First-principles data

[HISS + one-dimensional multiphonon theory with HSE06 coupling] monoclinic hafnium oxide, complex of N incorporated on the O sublattice and N incorporated on the O sublattice (N(O)–N(O)), on the O site with 3 Hf neighbours at a mean 2.08 Å and the O site with 3 Hf neighbours at a mean 2.08 Å, net spin 1 μB at charge +3 and 2 μB at charge +2, in a metastable form at charge +2 (remark: it has rearranged away from the named sites; the host also self-traps holes; the repulsion is overstated; depends on where the coupling is taken; such values missed their lab check badly, and real capture can be far faster): direct multiphonon hole capture cross-section at 300 K, charge state +2 = 1.3e-22 cm²
[HISS + one-dimensional multiphonon theory with HSE06 coupling] α-alumina, Al self-interstitial (Al(i)), net spin 1 μB at charge 0 and 0 μB at charge -1, in a metastable form at charge -1 (remark: the carrier changes its orbital on the way; such values missed their lab check badly, and real capture can be far faster): direct multiphonon-emission cross section for conduction-band electron capture at 300 K, q = 0 = 8.5e-15 cm²
[r2SCAN + one-dimensional multiphonon theory with HSE06 coupling] gallium nitride, complex of H at an interstitial site and O incorporated on the N sublattice (H(i)–O(N)), net spin 0 μB at charge +2 and 1 μB at charge +1, in a metastable form at charge +2 (remark: one charge is never the lowest (negative U); the pair isn't bound at some charges; from an extrapolated curve; such values missed their lab check badly, and real capture can be far faster): direct multiphonon-emission cross section for conduction-band electron capture at 300 K, q = +2 = 5.3e-15 cm²
[DD-r2SCAN + one-dimensional multiphonon theory with HSE06 coupling] 3C-silicon carbide, Cu incorporated on the Si sublattice (Cu(Si)), net spin 2 μB at charge +1 and 3 μB at charge 0 (remark: the spin is unsure; from an extrapolated curve; such values missed their lab check badly, and real capture can be far faster): direct multiphonon hole capture cross-section at 300 K, charge state 0 = 4.9e-15 cm²